According to DD-PBE0, F on O's site in amorphous InGaZnO4 of low density (4.75 g/cm³) (at an O site originally bonded to Ga at 1.83 Å, In at 2.10 Å, In at 2.21 Å) (remark: a learned potential made the glass; not checked against measurements; one site in one model) has a Fermi level, counted upwards from the conduction band minimum, at which the ion takes two electrons and parts into a neutral O vacancy and a distant ion (charge +1) of -0.37 eV.